Calculated properties

* rutile SnO2 (P4_2/mnm, #136), Y-on-Sn substitution, charge -1, atom: Sn with 6 O at 2.02 to 2.08 Å, 3.2 Å from the defect: r2SCAN net Bader charge on Sn in the ground state 2.58 e, shift in the QTAIM atomic charge of Sn from its value in the defect-free crystal 0.00 e